Computed values

compound & space group & system & functional & remark & result \\
\hline
gaseous SiHClF2 & - & - & ωB97X-D3(BJ) & - & μ 1.21 D \\
wurtzite Al0.67Sc0.33N with As on 8.33% of the anion sites & - & stress-free, one quasi-random Al32Sc16N44As4 cell & DFT-PBEsol & the same calculation in r2SCAN+rVV10 missed its lab check & kt² 9.5 % \\
Pca2_1 Hf$_{0.5}$Zr$_{0.5}$O$_{2}$(111) ferroelectric capacitor with Pt(111) electrodes under short-circuit boundary conditions & - & 10 cation layers thick, ordered cation sublattice, fcc Pt matched to the film's in-plane cell, single-domain model with abrupt interfaces, polarization taken relative to cubic fluorite, P-tail interface & r2SCAN+rVV10 & not checked against measurements; an electrode reconstructed & areal density of Zr(film)–Pt(electrode) contacts 11.0 per nm²; smallest interatomic separation between film-side Zr and electrode-side Pt 3.08 Å; average Zr(film)–Pt(electrode) contact distance 3.41 Å \\
gallium nitride (GaN) & - & Be–Ca complex ($\mathrm{Be_{Ga}}$–$\mathrm{Ca_{Ga}}$), total spin moment of 1 μB in the -1 charge state and 0 μB in the -2 charge state & DD-r2SCAN & the pair isn't bound at some charges; such values missed their lab check & spectral width of the emission at T = 0 K (e⁻ capture, initial q = -1) 0.44 eV; emission FWHM at 0 K for hole capture in charge state -2 0.41 eV \\
4H-SiC (P63mc) with O on 1.56% of the Si sites (7.6×10²⁰ cm⁻³) & - & periodic array of neutral dopants, site beside 4 C (hexagonal), at the undoped r2SCAN lattice, site symmetry m, no spin-orbit coupling & DFT-r2SCAN & not checked against measurements; another form is close in energy, and other methods may prefer it & doping-induced shift of the lowest sublevel of the split E$_{c}$ (minority spin, ↓) -0.009 eV; spectral weight, lowest split CBM level (minority spin) 26 %; energy shift on doping of the second-lowest component of the split conduction band minimum in the minority-spin channel 0.077 eV; share of the conduction-band-edge spectral weight in its second-lowest split component (minority spin) 52 % \\
Ta(NtBu)(NEt2)3 adsorbed on Si(111), with one Cl on each top Si atom & - & coverage 0.65 per nm², intact & r2SCAN+rVV10 & the gap nearly closes, so it's sensitive to the cell and method & Bader charge on the adsorbate (net, positive for electron loss) 0.02 e; E$_{vac}$(after adsorption) − E$_{vac}$(before adsorption) -0.10 eV \\
α-Al2O3 & R-3c & C on O's site next to interstitial Cu, in its lowest form at each charge & DFT-HSE06 & not checked against measurements & relaxation volume of the defect with charge -1, electron chemical potential at the VBM 18.3 Å3; relaxation volume for q = -1, E$_{F}$ at the CBM 10.1 Å3; strain derivative of the defect formation energy, dE_f/dε, for biaxial tension in the (001) plane, q = -1, E$_{F}$ at the VBM -451 meV/%; minimum ∂E$_{form}$/∂ε over orientations, uniaxial tension along [100] with lateral relaxation, charge state -1, Fermi level at E$_{v}$ -177 meV/%; formation energy change per unit tensile strain under [100] uniaxial stress, highest value over orientations, q = -1, E$_{F}$ at the valence band maximum -146 meV/% \\
Ti$_{3}$AlC(001)/amorphous HfO$_{2}$/Ti$_{3}$AlC(001) & - & C atom (bonded to 6 Ti at 2.08 to 2.13 Å; 3.0 Å from the defect's centre; 2.0 Å into the electrode from the electrode's outer plane) at interstitial O (4.0 Å into the electrode from the electrode's outer plane) in a stack & PBEsol ΔSCF on r2SCAN geometries & atoms' shifts narrowly missed their lab check; one small model of the interface; the stack's own moments are left out & C 1s core-level shift relative to the same atom in the defect-free structure 0.02 eV; C 1s initial-state shift referenced to the same atom without the defect 0.04 eV; C 1s chemical shift due to final-state effects, relative to the same atom in the defect-free system -0.02 eV \\
amorphous GeS$_{2}$ network & - & one Kr atom, at the saddle point of the hop through one cell's limiting aperture, centered 1.85 Å from the closest atom of the undeformed glass, nearest contact Kr–S 3.29 Å & r2SCAN+rVV10 & a learned potential made the glass & Bader charge on Kr -0.01 e; maximum host-atom displacement 1.76 Å; glass strain energy 0.67 eV \\
cuprite cuprous oxide & - & Mg at the Cu position, μ$_{tot}$(q = 0) = 1 μB, μ$_{tot}$(q = -1) = 0 μB, q = 0 in a metastable atomic configuration & DFT-HSE06 & such barriers missed their lab check, and real ones can be far lower & ΔE$_{b}$ for electron capture, q = 0 (classical, from potential energy curves along the configuration coordinate) 0.04 eV; Marcus activation energy for electron capture by the defect in charge state 0 0.03 eV \\
the reaction cyclo[CCCH2CHCHCHCHCH]* → cyclo[CCCH2CHCCHCHCH]* + H* on Rh(100) & - & - & RPBE//rev-vdW-DF2 & not checked against measurements & ΔE$_{rxn}$ (species adsorbed separately) 0.11 eV \\
rutile GeO2 & P42/mnm & interstitial Cr, in the lowest form on its migration path & DFT-PBEsol & a rival form or path lies close; not checked against measurements & relaxation volume of the defect with charge +3, electron chemical potential at the VBM 18.9 Å3; relaxation volume for q = +3, E$_{F}$ at the CBM 43.7 Å3 \\
aqueous reaction Si(NHSiH$_{3}$)$_{2}$(NH$_{2}$)-NHSiH$_{3}$ + H$_{2}$PO$_{4}$⁻ (Si–N scission, SiN_x cluster model) & - & microsolvated by 3 extra waters, 1 mol/L etchant, associative route & LC-ωPBE-D3(BJ)/SMD//B3LYP-D4 & this method missed its lab check & relative free energy of the product complex (PC) at 25 °C, with the sum of the isolated reactants set to zero -21.0 kJ mol⁻¹ \\
regular As-As bond with added H and F near the interface of Al2O3 on As-terminated In0.5Ga0.5As(001) & - & 1.2 Å beneath the top (001) surface of In$_{0.5}$Ga$_{0.5}$As, As-terminated, in contact with Al$_{2}$O$_{3}$, interface 1 & DFT-r2SCAN & one site in one model; shallow levels aren't counted; includes a wider rearrangement of the stack & q (E$_{VBM}$ ≤ E$_{F}$ ≤ E$_{CBM}$, In$_{0.5}$Ga$_{0.5}$As) 0.00 e \\
bare θ-TaN(0001), ending in Ta & - & etch step ClF3(g) → Cl (on 3 Ta) + 3 F (each on 3 Ta) (ClF3 breaking its Cl-F bond), 0.89 nm² cell & r2SCAN+rVV10 & its electronic state is in doubt; the surface is metastable, as it has a lower form & ΔZPE of reaction (separated reactants → product) 0.04 eV \\
amorphous SnO$_{2}$ network & - & one He atom, at rest in the deepest energy well of a single cell, centered 2.34 Å from the closest atom of the undisturbed matrix, with a closest contact of 2.39 Å between He and O & r2SCAN+rVV10 & a learned potential made the glass & Bader charge on He -0.03 e; maximum host-atom displacement 0.05 Å; glass strain energy 0.02 eV \\
aluminum nitride (AlN) & - & Y–N complex ($\mathrm{Y_{Al}}$–$\mathrm{N_{i}}$), charge -3, atom: Y with 5 N at 2.13 to 2.40 Å, part of the defect & r2SCAN ΔSCF & such values missed their lab check, which had only other elements & ΔE$_{B}$(Y 3d) relative to Y_Al (q = 0) -1.86 eV; initial-state Y 3d binding-energy shift with respect to the Y_Al defect with charge 0 -1.70 eV; final-state contribution to the Y 3d core-level shift relative to Y on the Al site in charge state 0 -0.16 eV \\
α-cristobalite SiO2(101) with 4.9 single silanols per nm² & - & Si atom (in C8H24GeO2SbSi2; bonded to 3 C and Sb; one of 2 alike) of the adsorbed product of the step O-Ge(OMe)3* + Sb(SiMe3)3 → O-Ge(OMe)2(Sb(SiMe3)2)* + SiMe3(OMe) (earlier: Ge(OMe)4 binds at O-H and loses OMe as MeOH), coverage 0.61 per nm² & HSE06 ΔSCF on r2SCAN+rVV10 geometries & not checked against measurements; the product may have lower forms; less sure, as electrons probably drifted into a level that the hole pulls down & core-level Si 2p3/2 binding-energy shift (relative to Si bonded to 3 C and Sb in gaseous Sb(SiMe3)3) 0.52 eV \\
amorphous In-Ga-Zn oxide (In:Ga:Zn = 1:4:1) & - & Zn atom (bonded to 4 O; 2.76 Å from the defect) at an O vacancy holding two H (charge +2; as one H on metal and a hydroxyl; the missing O was bonded to 1 In, 1 Ga and 1 Zn; nearest metals Ga at 2.1 Å, Zn at 2.2 Å, In at 2.7 Å, Ga at 2.8 Å and Zn at 3.1 Å) & DFT-r2SCAN & such values missed their lab check; a learned potential made the glass & ⁶⁷Zn quadrupole coupling constant (C_Q) 30.8 MHz; asymmetry η$_{Q}$ of the quadrupole coupling tensor 0.68 \\
bare anatase TiO$_{2}$(101) slab & - & etch step F2(g) → F (on 1 O) + F (on 1 Ti) (F2 breaking its F-F bond), supercell cross-section 1.16 nm² & r2SCAN+rVV10 & so low a frequency is only rough & lower bound on the imaginary frequency of the transition state 80 cm-1 \\
breaking of the Ge-Si bond in a cluster model of SiGe, Ge(SiH$_{3}$)(OH)$_{2}$-SiH$_{3}$, on reaction with HF in the aqueous phase & - & 4 additional explicit water molecules, 1 M etchant, direct pathway without adduct formation & ωB97M-V/SMD//B3LYP-D4 & this method missed its lab check; the change with temperature is unreliable; ωB97M-V's barriers for Ge and SiGe are far above those from measured etch rates & largest free energy barrier at 80 °C measured from the reactants or any preceding minimum 158.5 kJ mol⁻¹; log₁₀(k$_{TST}$/s⁻¹) per bond (80 °C, [etchant] = 1 M) -10.6 \\
crystalline Fe(C$_{6}$H$_{4}$NS)(C$_{5}$H$_{5}$) & - & molecular crystal, space group Pnma, Z = 4 & rev-vdW-DF2 & - & dens. 1.696 g/cm^3; shortest cell axis length 8.755 Å; second-smallest lattice parameter, median(a, b, c) 9.756 Å; longest unit-cell edge 11.147 Å; lowest non-acoustic phonon frequency at the Gamma point 31 cm-1 \\
substitutional Sc impurity at a lattice site 1.5 Å beneath the (100) surface of W & - & - & r2SCAN+rVV10 on rescaled rev-vdW-DF2 geometries & the same calculation in rev-vdW-DF2 missed its lab check on pure metals & formation energy of substitutional Sc on the W site (referenced to the elemental solids) 0.65 eV; E$_{seg}$ (vs. equivalent site 4.6 Å deep, negative when this site is preferred) -0.16 eV \\
bare Ta(110) & - & surface Ta atom (bonded to H and 10 Ta, and to Si of the adsorbate; 0.1 Å above the adsorbate-free surface's top heavy atom; Ta-Ta 2.77 to 3.61 Å, Ta-adsorbate Si 2.54 Å; one of 2 alike) beside reacted Si2H6 (split into H2Si2 (on Ta) and 4 × H (on Ta)), coverage 0.81 per nm² & r2SCAN ΔSCF on r2SCAN+rVV10 geometries & its lab check passed, but had no case like this; other products may be lower & E$_{B}$(Ta 4f7/2) (E$_{F}$ = 0, calibrated to one experimental line) 21.84 eV; Ta 4f7/2 CLS relative to the substrate component 0.27 eV; Ta 4f7/2 initial-state shift vs. the substrate line 0.25 eV; Ta 4f7/2 XPS shift due to final-state effects, measured from the substrate's own peak 0.02 eV \\